Simulation summary

Within PBE0-D3(BJ)/SMD//B3LYP-D4 with no outer waters, the reaction [Zr(H2PO4)(OH)(H2O)6]²⁺ + H3PO4 ⇌ [Zr(H2PO4)2(H2O)6]²⁺ + H2O in aqueous solution (ligand, in any protonation state: phosphate) (remark: not checked against measurements, and ωB97M-V/SMD's mean absolute error on binding constants is 9.3 log units) is found to have a log10 equilibrium constant (25 °C) of 9.0. the aqueous equilibrium [NbO(C2H4NO2)(OH)2(H2O)] + C2H5NO2 ⇌ [NbO(C2H4NO2)(C2H5NO2)(OH)2] + H2O (ligand, in any protonation state: glycinate) was studied in ωB97M-V/SMD//B3LYP-D4 with no outer waters (remark: not checked against measurements, and ωB97M-V/SMD's mean absolute error on binding constants is 9.3 log units), where its log10 equilibrium constant (25 °C) equals 1.0 and its Δ_rG⦵(25 °C) equals -5.5 kJ mol⁻¹. the formation of [ReO3(C4H5O6)(H2O)] and H2O from [ReO3(OH)(H2O)] and C4H6O6 in aqueous solution (ligand, in any protonation state: L-tartrate) was studied in ωB97M-V/SMD//B3LYP-D4 with 12 explicit outer waters (remark: not checked against measurements, and ωB97M-V/SMD's mean absolute error on binding constants is 2.5 log units; a species may have a lower form), where its log10 equilibrium constant (25 °C) equals 4.1 and its Δ_rG⦵(25 °C) equals -23.6 kJ mol⁻¹. Within ωB97M-V/SMD//B3LYP-D4 with no outer waters, the uptake of one C4H6O5 molecule by [Hf(OH)4(H2O)2](aq) to produce [Hf(C4H3O5)(OH)(H2O)3](aq) with loss of 2 H2O (ligand, in any protonation state: L-malate) (remark: not checked against measurements, and ωB97M-V/SMD's mean absolute error on binding constants is 9.3 log units) is found to have a log10 equilibrium constant (25 °C) of 9.5 and a Δ_rG⦵(25 °C) of -54.3 kJ mol⁻¹. Within ωB97M-V/SMD//B3LYP-D4 with 12 explicit outer waters, the reaction [Zr(H3SiO4)(OH)(H2O)6]²⁺ + H4SiO4 ⇌ [Zr(H3SiO4)2(H2O)6]²⁺ + H2O in aqueous solution (ligand, in any protonation state: silicate) (remark: not checked against measurements, and ωB97M-V/SMD's mean absolute error on binding constants is 2.5 log units) is found to have a log10 equilibrium constant (25 °C) of 2.8 and a Δ_rG⦵(25 °C) of -15.8 kJ mol⁻¹. the formation of [Pt(C5H7O2)(OH)3(H2O)2] and H2O from [Pt(OH)4(H2O)2] and C5H8O2 in aqueous solution (ligand, in any protonation state: acetylacetonate) was studied in DLPNO-CCSD(T)/CBS//B3LYP-D4 plus ωB97M-V/SMD solvation with no outer waters (remark: not checked against measurements, and ωB97M-V/SMD's mean absolute error on binding constants is 9.3 log units), where its log10 equilibrium constant (25 °C) equals 9.2. the uptake of one C6H6O3 molecule by [TaO(OH)3(H2O)2](aq) to produce [Ta(C6H5O3)(OH)4](aq) with loss of 2 H2O (ligand, in any protonation state: maltolate) was studied in ωB97M-V/SMD//B3LYP-D4 with no outer waters (remark: not checked against measurements, and ωB97M-V/SMD's mean absolute error on binding constants is 9.3 log units), where its log10 equilibrium constant (25 °C) equals 9.4 and its Δ_rG⦵(25 °C) equals -53.7 kJ mol⁻¹. the reaction [TiO(C3H2O4)(OH)2]²⁻ + C3H4O4 ⇌ [Ti(C3H2O4)2(OH)2]²⁻ + H2O in aqueous solution (ligand, in any protonation state: malonate) was studied in ωB97M-V/SMD//B3LYP-D4 with 12 explicit outer waters (remark: not checked against measurements, and ωB97M-V/SMD's mean absolute error on binding constants is 2.5 log units), where its log10 equilibrium constant (25 °C) equals 10.6 and its Δ_rG⦵(25 °C) equals -60.6 kJ mol⁻¹. the aqueous equilibrium [SiO2(OH)2]²⁻ + C9H7NO ⇌ [SiO2(C9H6NO)(OH)]²⁻ + H2O (ligand, in any protonation state: 8-hydroxyquinolinate) was studied in ωB97M-V/SMD//B3LYP-D4 with 12 explicit outer waters plus a DLPNO-CCSD(T) correction found without them (remark: not checked against measurements, and ωB97M-V/SMD's mean absolute error on binding constants is 2.5 log units), where its log10 equilibrium constant (25 °C) equals 2.4. the aqueous equilibrium [TiO(H2O)5]²⁺ + C6H6O3 ⇌ [Ti(C6H5O3)(OH)(H2O)3]²⁺ + 2 H2O (ligand, in any protonation state: maltolate) was studied in LC-ωPBE-D3(BJ)/SMD//B3LYP-D4 with no outer waters (remark: not checked against measurements, and ωB97M-V/SMD's mean absolute error on binding constants is 9.3 log units), where its log10 equilibrium constant (25 °C) equals 2.5. Within ωB97M-V/C-PCM//B3LYP-D4 with no outer waters, the uptake of one C2H5NO2 molecule by [WO(OH)3(H2O)2](aq) to produce [WO(C2H4NO2)(OH)2(H2O)](aq) with loss of 2 H2O (ligand, in any protonation state: glycinate) (remark: not checked against measurements, and ωB97M-V/SMD's mean absolute error on binding constants is 9.3 log units) is found to have a log10 equilibrium constant (25 °C) of 8.1. the uptake of one C6H15NO3 molecule by [Ti(OH)4(H2O)2](aq) to produce [Ti(C6H13NO3)(OH)2](aq) with loss of 4 H2O (ligand, in any protonation state: triethanolamine) was studied in r2SCAN-D4/SMD//B3LYP-D4 with 12 explicit outer waters (remark: not checked against measurements, and ωB97M-V/SMD's mean absolute error on binding constants is 2.5 log units), where its log10 equilibrium constant (25 °C) equals 11.8. Within r2SCAN-D4/SMD//B3LYP-D4 with 12 explicit outer waters, the uptake of one C5H8O2 molecule by [Ta(C5H7O2)(OH)4](aq) to produce [TaO(C5H7O2)2(OH)](aq) with loss of 2 H2O (ligand, in any protonation state: acetylacetonate) (remark: not checked against measurements, and ωB97M-V/SMD's mean absolute error on binding constants is 2.5 log units) is found to have a log10 equilibrium constant (25 °C) of 3.6.